Compound; Space group; Functional; Result
C13H8ClCuN5O; P21/m; r²SCAN+rVV10; K0 18 GPa
CoMo2S4; C2/c; r²SCAN shifted to the HSE06 gap; "calculated excess of the optical onset over the energy gap 0.00 eV; direct absorption edge (α = 10 μm⁻¹) 1.06 eV; 589 nm absorption coefficient due to k-conserving transitions 26 per μm; photovoltaic efficiency limit of a 0.5 μm film from direct optical transitions 31.6 %"
nickel thiogallate; P-3m1; r²SCAN+rVV10; average volume per atom 19.4 Å3/atom
Ag3TaSe4; P-43m; r²SCAN+rVV10; "calculated minimum vertical gap between the valence and conduction bands 2.29 eV; calculated band gap with SOC 1.83 eV"